With PET-MAD (on structures that it relaxed, not DFT), we obtain for the (10-13) surface of Mo4TcP5 (P-6m2) a barrier to splitting gaseous N2 by a learned potential, which relaxed the structures of 0.70 eV and a barrier to splitting adsorbed N2 by a learned potential, which relaxed the structures of 2.01 eV. Calculations on the (001) surface of ThCr2Si2-type BaRh2As2 (I4/mmm) with PET-MAD (on structures that it relaxed, not DFT) yield a barrier to splitting gaseous N2 by a learned potential, which relaxed the structures of 3.75 eV and a barrier to splitting adsorbed N2 by a learned potential, which relaxed the structures of 4.13 eV. Calculations on the B2 TiRu(110) surface (Pm-3m) with PET-MAD, on structures that it relaxed and DFT didn't (remark: on (110), with the saddle 0.18 eV below the gas) yield a barrier to splitting gaseous N2 by a learned potential, which relaxed the structures of 0.00 eV. With PET-MAD, on structures that it relaxed and DFT didn't, we obtain for the hexagonal Ag2 Cu1 In3 Y3(11-21) surface (P-62m) (remark: on the YAg side of (11−21), nearest to Y) a barrier to splitting gaseous N2 by a learned potential, which relaxed the structures of 0.03 eV, a barrier to splitting adsorbed N2 by a learned potential, which relaxed the structures of 0.87 eV and an energy of N2's fragments side by side by a learned potential, which relaxed the structures of -1.50 eV. Calculations on the monoclinic Mo1 P2 Ru2 Zr1(101) surface (P2₁/m) with PET-MAD, on structures that it relaxed and DFT didn't (remark: on (101), nearest to Ru) yield a barrier to splitting gaseous N2 by a learned potential, which relaxed the structures of 1.35 eV, a barrier to splitting adsorbed N2 by a learned potential, which relaxed the structures of 2.42 eV and a transition-state energy for splitting N2 by a learned potential, which relaxed the structures of 1.35 eV. Calculations on the orthorhombic As1 Rh1 Ti1(210) surface (Pnma) with PET-MAD (on structures that it relaxed, not DFT) yield a barrier to splitting gaseous N2 by a learned potential, which relaxed the structures of 1.53 eV and a barrier to splitting adsorbed N2 by a learned potential, which relaxed the structures of 2.12 eV. Calculations on the orthorhombic Ho1 Ru1 Si1(101) surface (Pnma) with PET-MAD (on structures that it relaxed, not DFT) yield a barrier to splitting gaseous N2 by a learned potential, which relaxed the structures of 0.00 eV and a barrier to splitting adsorbed N2 by a learned potential, which relaxed the structures of 1.25 eV. With PET-MAD, on structures that it relaxed and DFT didn't, we obtain for the monoclinic P2 Ru2 W1 Zr1(11-1) surface (P2₁/m) (remark: on (11−1), with the saddle 0.81 eV below the gas) a barrier to splitting gaseous N2 by a learned potential, which relaxed the structures of 0.00 eV. With PET-MAD (on structures that it relaxed, not DFT), we obtain for the monoclinic As2 Nb2 Rh1 Tc1(10-1) surface (P2₁/m) a barrier to splitting gaseous N2 by a learned potential, which relaxed the structures of 0.58 eV and a barrier to splitting adsorbed N2 by a learned potential, which relaxed the structures of 1.53 eV. Calculations on the orthorhombic Mg2 Nd1 Ni1(010) surface (Cmcm) with PET-MAD, on structures that it relaxed and DFT didn't (remark: on (010), with the saddle 1.22 eV below the gas) yield a barrier to splitting gaseous N2 by a learned potential, which relaxed the structures of 0.00 eV.